1. PdCs2Sb2(010) [Cmcm], film 22.6 angstroms in thickness: GGA-PBEsol VBM depth below vacuum 2.46 eV